F on C's site next to vanadium (V, which isn't a vacancy) on Si's site in 4H-SiC (P63mc) (4H polytype, charge +2, spin 1, on the hexagonal site of C and the quasi-cubic site of Si, about C1 symmetry, nucleus: V with 3 C at 1.99 to 2.03 Å and 1 F at 2.06 Å, part of the defect and with the most spin) was studied in PBEsol on HSE06 geometries (remark: transition-metal guests' couplings missed their lab check; the orbital term is left out, and may be large), where its A_iso(⁵¹V) equals -69.3 MHz and its vanadium-51 axial hyperfine parameter b (with A∥ = a + 2b) equals 13.5 MHz. Vanadium incorporated on the Sn sublattice in rutile SnO2 (charge 0, spin 1/2, about D2h symmetry, nucleus: V with 6 O at 1.95 to 1.97 Å, part of the defect and with the most spin) was studied in HSE (remark: transition-metal guests' couplings missed their lab check; the orbital term is left out, and may be large), where its A_iso(⁵¹V) equals -111 MHz and its vanadium-51 axial hyperfine parameter b (with A∥ = a + 2b) equals -109 MHz.